Simulation summary

Calculations on a surface Ti atom (bonded to 5 O, and to N of the adsorbate; 1.6 Å below the adsorbate-free surface's top heavy atom) beside intact adsorbed benzotriazole on hydroxylated anatase TiO2(001), with 4.7 terminal OH per nm² (coverage 0.78 per nm²) with r²SCAN ΔSCF on r²SCAN+rVV10 geometries (remark: its lab check passed, but had no case like this; the real surface's full reconstruction is left out; its calibration, in a metal, may not carry over; less sure for a transition metal in a compound) yield a binding energy E<sub>b</sub> of the titanium 2p3/2 level with respect to the vacuum level of the surface without adsorbates (calibrated to one measured line) of 463.47 eV.